Simulation summary

At the ωB97M-V//ωB97X-D3(BJ) level, the dissociation of gaseous Se(SiH3)2⁻ into Se(SiH3) and SiH3⁻ (remark: not checked against measurements; the ion is at best metastable) shows a dissociation energy at 0 K of 1.78 eV.
According to ωB97M-V/SMD//B3LYP-D4, the second intermediate in the aqueous cleavage of the Si-N bond of Si(NHSiH3)F2-NHSiH3 (a cluster model of silicon nitride) by OH⁻ (3 further explicit waters, etchant at 1 mol/L, associative path; at this point: adduct) has a Si-N Wiberg bond order (bond to the leaving group) of 0.41, an intrinsic atomic orbital charge on the central Si of 1.88 e, an intrinsic atomic orbital charge on the leaving N of -0.95 e and a Si-O Wiberg bond order (new bond) of 0.79.
According to TASK, V_O with added Se near the a-SiO2/a-InGaZnO4 interface (model 2) (within non-crystalline InGaZnO4, 1.2 Å from interface no. 1) (remark: one site in one model; a metastable level in HSE06; includes a wider rearrangement of the stack; its depth differs with its charge; the same calculation in HSE06 missed its lab check) has a transition level above valence band of amorphous InGaZnO4 (+2/+1) of 1.05 eV.
At the r2SCAN-D4//ωB97X-D3(BJ) level, the gas-phase dissociative electron attachment e⁻ + CClBr2 → CClBr⁻ + Br (remark: not checked against measurements) shows a thermochemical threshold energy at 0 K of 0.52 eV.